According to r2SCAN+rVV10, the reaction O-H* + O-Zr(NMe2)3* → (O)2Zr(NMe2)2* + HNMe2 (later ligand exchange; following O-H* + Zr(NMe2)4 → O-Zr(NMe2)3* + HNMe2; the grafted Zr is bonded to two O and one OH of the surface) on hydroxylated monoclinic HfO2(001), with 7.6 bridging OH per nm² (A_cell = 1.06 nm²) has a position of the slab's highest filled level on the vacuum scale prior to the reaction step of -4.88 eV, a pre-reaction slab LUMO (vs. vacuum) of -1.81 eV and an out-of-plane dipole moment change per cell from the starting surface to the transition state (outward positive) of 0.10 e Å.
According to r2SCAN+rVV10, the etch step (*CH2)SiF3 + HF(g) + H2O(g) → *CH3 + H2O(g) + SiF4(g) (HF breaking the last Si-C back bond, with H2O as the proton's relay) on α-cristobalite SiO2(101) with 4.9 single silanols per nm² (1.63 nm² cell) has a vacuum-referenced energy of the slab's highest occupied state after reaction and desorption of any volatile product of -7.99 eV, an E_LUMO of the reacted slab (E_vac = 0, any gas product removed) of -1.36 eV and a Δμ_⊥ per cell (outward positive, post-step minus pre-step surface, any gas product gone) of 0.23 e Å.
At the r2SCAN+rVV10 level, the reaction N-H* + N-Al(NH2)2* → (N)2Al(NH2)* + NH3 (condensation; following N-H* + AlMe3 → N-AlMe2* + CH4 and then N-AlMe2* + NH3 → N-AlMe(NH2)* + CH4 and then N-AlMe(NH2)* + NH3 → N-Al(NH2)2* + CH4; the grafted Al is bonded to one N and two NH2 of the surface) on β-Si3N4(0001) with respective NH2 and NH surface densities of 6.0 and 6.0 nm⁻² (A_cell = 1.50 nm²) shows a vacuum-referenced highest occupied level of the reacted slab once any volatile product has desorbed of -4.17 eV, a post-reaction slab LUMO (vs. vacuum, any volatile product removed) of -0.74 eV and an outward dipole of the supercell after the reaction and removal of any gaseous by-product, minus that of the pre-reaction surface of 0.21 e Å.
At the r2SCAN+rVV10 level, the etch step (*Si)(*SiH)2Si• + BCl3(g) → (*Si)(*SiH)2SiCl + BCl2(g) (the dangling bond taking Cl from BCl3) on H-terminated Si(110) (one H per surface Si atom) (A_cell = 1.25 nm²) (remark: its k-points omit Γ, so the gap may be too wide) shows a vacuum-referenced highest occupied eigenvalue of the slab prior to the step of -5.07 eV, an E_LUMO (slab, before reaction, vs. vacuum) of -3.86 eV and a vacuum-referenced energy of the slab's highest occupied state after reaction and desorption of any volatile product of -5.47 eV.
At the r2SCAN+rVV10 level, the reaction O-H* + O-Ga(OH)2* → (O)2Ga(OH)* + H2O (condensation; following O-H* + GaMe3 → O-GaMe2* + CH4 and then O-GaMe2* + H2O → O-GaMe(OH)* + CH4 and then O-GaMe(OH)* + H2O → O-Ga(OH)2* + CH4; the grafted Ga is bonded to one O and one OH of the surface) on hydroxylated Al2O3(0001) of the α phase, with 15.3 bridging OH groups per nm² (A_cell = 1.37 nm²) shows a vacuum-referenced highest occupied level of the reacted slab once any volatile product has desorbed of -6.04 eV, a post-reaction slab LUMO (vs. vacuum, any volatile product removed) of -1.05 eV and an outward dipole of the supercell after the reaction and removal of any gaseous by-product, minus that of the pre-reaction surface of -0.23 e Å.